We ran r²SCAN on Na2Au3TlAs2 (R-3m) and found that its sunlight absorbed by an opaque piece is 54 %, its daylight through a 10 nm film is 30 %, its width of hyperbolic range is 0.00 eV and its mean interband ε2 from 800 to 2500 nm is 12.

We ran r²SCAN on BaCa2Ge2 (P21/m) and found that its sunlight absorbed by an opaque piece is 57 %, its daylight through a 10 nm film is 24 %, its width of hyperbolic range is 0.22 eV and its mean interband ε2 from 800 to 2500 nm is 4.1.